Simulation summary

DFT-HSE06 run on h-boron nitride, hydrogen–hydrogen complex (H(i)–H(i)), at the measured lattice, charge -1, spin 1/2, about C2h symmetry, nucleus: B with 1 H at 1.41 Å and 3 N at 1.49 to 1.50 Å, 1.41 Å from the atom with the most spin, mean of 2 alike (remark: this charge is never the stable one) finished: quadrupole coupling eQVzz/h of ¹¹B = 1.48 MHz, field-gradient asymmetry η = 0.01, net spin on the atom (in its Voronoi cell) = 0.119 electrons, net s spin on the atom (in its PAW sphere) = 0.015 electrons, net p spin on the atom (in its PAW sphere) = 0.113 electrons